Computed values

1. Sr₂CoWO₆ (Fm-3m), at the lattice parameters of Ba₂CoWO₆: r2SCAN nearest-neighbor distance averaged over all atoms 2.142 Å, average distance from the Sr site to its 12 nearest neighbors 2.861 Å
2. Mg2SnS4 (I-42m), +3.6% biaxial strain in the (100) plane, other dimensions held: HSE06 nearest-neighbor distance averaged over all atoms 2.432 Å, minimum first-shell coordination distance d_min of S 2.407 Å, maximum first-shell S–neighbour separation r_max 2.498 Å
3. LaPt4AuGa2 (R-3m), on the lattice of LaPt4CuGa2: r2SCAN nearest-neighbor distance averaged over all atoms 2.636 Å, average distance from the Au site to its 8 nearest neighbors 2.721 Å
4. Fe₅Co₂Pt (R3m), at the lattice parameters of Fe₅Co₂Ni: r2SCAN nearest-neighbor distance averaged over all atoms 2.380 Å, average distance from the Pt site to its 8 nearest neighbors 2.503 Å
5. KLaTi₂O₆ (Amm2), at the lattice parameters of KLaZr₂O₆: PBEsol nearest-neighbor distance averaged over all atoms 2.038 Å, average distance from the Ti site to its 6 nearest neighbors 2.087 Å
6. Sc₄PdPt₂Ga (R-3m), +1.5% uniaxial deformation along [0001], cell otherwise fixed: r2SCAN nearest-neighbor distance averaged over all atoms 2.841 Å, minimum first-shell coordination distance d_min of Sc 2.824 Å, maximum first-shell Sc–neighbour separation r_max 3.309 Å
7. Sc₂FeZn₄Ge₂ (I4/mmm), at the lattice parameters of Sc₂FeAl₄Ge₂: r2SCAN nearest-neighbor distance averaged over all atoms 2.564 Å, average distance from the Zn site to its 11 nearest neighbors 2.755 Å
8. Sr2RuAlO6 (Fm-3m), +2% biaxial strain in the (001) plane, other dimensions held: HSE06 (remark: not the ground state) nearest-neighbor distance averaged over all atoms 2.097 Å, minimum first-shell coordination distance d_min of Al 1.901 Å, maximum first-shell Al–neighbour separation r_max 1.960 Å